Calculated properties

* Cs3CdH5 (I4/mcm), electrons: HSE06 with spin–orbit coupling highest power factor over relaxation time (300 K) 11 ×10¹⁰ W/(m K² s), highest power factor over relaxation time (600 K) 32 ×10¹⁰ W/(m K² s), highest power factor over relaxation time (900 K) 57 ×10¹⁰ W/(m K² s)